Calculated properties

compound	case	method	mean separation of the defect's silicon atom from 4 neighbouring nitrogen atoms [Å]
wurtzite aluminium nitride	Mg-Si pair (Mg_Al–Si_Al), C1-symmetric defect with net charge +1	HSE06 at r2SCAN's lattice	1.769